Computed values

AlNbCP [P3m1] | r2SCAN | electronic DOS in a window of about ±0.2 eV centered on the Fermi energy: 0.337 states/eV per atom | ⟨v_F⟩: 5.537 10⁵ m/s | polarization-averaged intraband plasma energy: 4.319 eV | unscreened plasma energy in the basal plane: 3.721 eV | intraband plasma energy for polarisation parallel to the c axis: 5.317 eV | orientationally averaged ρλ figure of merit: 15.89 10⁻¹⁶ Ω m²
FeSi-type PtAl | PBEsol | electronic DOS in a window of about ±0.2 eV centered on the Fermi energy: 0.166 states/eV per atom | Hill shear modulus: 82.03 GPa | modulus of elasticity (Hill average): 217.0 GPa | second-order elastic constant C11: 322.2 GPa | second-order elastic constant C12: 144.8 GPa | second-order elastic constant C44: 77.87 GPa